Simulation summary

Crystal  Symmetry  Case  Method  Remark  Calculated band gap E_g [eV]
CoFe2Ni2Pd2  Pm  -  TM  -  0.00
Hf4Ni7PdSn4  P-43m  -  HSE06  -  0.00
NiS4Zr2  Cm  (010) surface plane, d_slab = 9.1 Å  PBEsol  -  0.21
CdS2Te3Zn4  Cm  -  r2SCAN  -  1.43
BaF4Mn  Cmc21  -  PBEsol+DMFT  not the ground state  6.32
Ga2Ge3O15Sc4  Cc  -  r2SCAN+rVV10  -  4.31
CGeSi6  Cmm2  -  HSE06  doubtful  0.38
CuGaY2  P4/mmm  (110) surface plane, d_slab = 7.3 Å  r2SCAN+SOC  -  0.00